1. BiAl(BO3)2 in R-3: DFT-HSE06 theoretical VBM–CBM gap 5.59 eV